Simulation summary

1. aminated monoclinic HfO2(001), with 3.8 bridging NH2 and 3.8 bridging OH per nm², band of the N-H stretch of weakly hydrogen-bonded NH bonded to two Hf and Si (one mode per cell) at the reacting site after the step N-H* + SiMe3(NMe2) → N-SiMe3* + HNMe2, 1.1 nm² cell: r2SCAN+rVV10 (remark: the product may have lower forms) mean length of the bonds involved in the stretch 1.023 Å, Cartesian harmonic force constant k coupling the two atoms along their bond 37.8 eV/Å², H···O hydrogen-bond length 2.33 Å
2. Li-P co-doped wurtzite GaN with 12.5% Li and 12.5% P on the cation sites, stress-free, one quasi-random Ga36Li6P6N48 cell, uniform polarization reversal through the layered hexagonal structure: r2SCAN+rVV10 V_TS per cation 21.37 Å3, c/a (TS) 1.409, calculated band gap (at the transition state) 0.85 eV